{"compound": "AgAu", "space_group": "I41/amd", "system": "relaxed from I41/amd", "method": "PET-OMat-S (machine-learned potential)", "K_0 [GPa]": 111}
{"compound": "Sb5ScY4", "space_group": "I4/m", "method": "MACE-MPA-0 (machine-learned potential)", "E_f [eV atom⁻¹]": -1.11}
{"compound": "BaNb2O9Sb2", "space_group": "I4/mmm", "method": "r²SCAN+D3(BJ)", "V/N [A^3/atom]": 13.0}
{"compound": "C7H7ClO4", "space_group": "P-1", "system": "at 0.5 GPa", "method": "OFR2", "remark": "doubtful", "directionally averaged hole effective mass (harmonic mean) [m₀]": 4.712}